Calculated properties

1. wurtzite BeO (space group P63mc), P on O's site: DD-RSH-CAM (remark: the host's gap may be too wide; this method missed its lab check) (+2/+3) charge transition level above the VBM 3.95 eV, (+2/+3) charge transition level below the CBM 7.72 eV, (+1/+2) charge transition level above the VBM 4.31 eV, (+1/+2) charge transition level below the CBM 7.36 eV, (0/+1) charge transition level above the VBM 4.59 eV, (0/+1) charge transition level below the CBM 7.08 eV
2. ordered Hf₀.₅Zr₀.₅O₂ (space group P2₁, no. 4), tungsten substituting for zirconium, an ordered alloy: DD-RSH-CAM (remark: spin-orbit coupling matters here, and is left out; less sure for a partly filled d or f shell; the carriers may be the host's own; a charge may not be stable) (−4/−3) charge transition level above the VBM 6.22 eV, (−4/−3) charge transition level below the CBM 0.52 eV